We ran r2SCAN+rVV10 on O2 adsorbate on a fluorinated m-ZrO2(-111) slab, 18.0 F atoms/nm² (coverage 0.75 per nm², intact) (remark: the surface is metastable, as it has a lower form) and found that its min. nonbonded d(O···Zr), O in adsorbate, Zr in surface is 3.17 Å and its largest change in O–O bond distance upon adsorption is 0.000 Å.